LDA predicts that tetragonal zirconium digermanide (ZrGe2) [I4/mmm] (remark: doubtful: it includes the strain energy of another functional's geometry) has an energy difference ΔE with respect to the P6222 phase of 204.4 meV atom⁻¹.